Simulation summary

HSE06 gives AgInSn2 (space group P4/mmm) (+6.75% shear strain between [100] and [001]) a density of electronic states g(E) within roughly 0.2 eV on either side of the Fermi level of 0.332 states/eV per atom, a ⟨v_F⟩ of 10.13 10⁵ m/s and a stress in shear of 0.663 GPa. PBEsol predicts that ordered GaP0.2As0.8 (space group I-4, #82) has an electron effective mass m* of 0.04 m_0.